Simulation summary

We ran HSE03 on the neutral point defect Cs<sub>Rb</sub> in RbCs<sub>3</sub>Cl<sub>4</sub> [Cmmm] (32-atom cell) and found that its theoretical widest gap near the Fermi level is 6.075 eV and its theoretical gap between filled and empty levels is 6.075 eV.
We ran PBE+D3 on Al<sub>2</sub>TeSe [R3m] and found that its theoretical widest gap near the Fermi level is 0.834 eV and its theoretical gap between filled and empty levels is 0.834 eV.